DFT results

When Al2NAs (Pmn21) (ε_[100] = +2%, uniaxial) is calculated with PET-MAD-S 1.6 (machine-learned potential), the volume is 15.6 Å^3/atom.
When InAlPSb (R3m) is calculated with MACE-MPA-0+D3(BJ) (machine-learned potential), the volume is 27.0 Å^3/atom.
We ran MACE-MPA-0 (machine-learned potential) on MgZnO2 (P4/mmm) and found that its volume is 9.9 Å^3/atom.
When ZrSi5N8 (Pm) (biaxial ε_∥ = -1.5%, (010) plane) is calculated with GFN1-xTB (tight binding), the volume is 11.8 Å^3/atom.